Q: What does DD-PBE0 on HSE06 geometries give for substitutional Lu on the Hf site adjacent to an interstitial Cu atom in monoclinic HfO₂ (P2₁/c) (charge +1, spin 1/2, about C1 symmetry, nucleus: Cu with 4 O at 1.90 to 1.92 Å and 2 Hf at 2.55 Å, part of the defect and with the most spin) (remark: not checked against measurements)?
A: The ⁶³Cu quadrupole coupling constant CQ is 14.1 MHz.

Task: estimate the DD-PBE0 on HSE06 geometries result for Ga on Al's site next to interstitial Cu in α-Al2O3 (R-3c) (charge +2, spin 1/2, about C1 symmetry, nucleus: Cu with 6 O at 1.90 to 2.04 Å and 2 Al at 2.24 to 2.25 Å, part of the defect and with the most spin) (remark: not checked against measurements).
Answer: ⁶³Cu quadrupole coupling constant CQ -128 MHz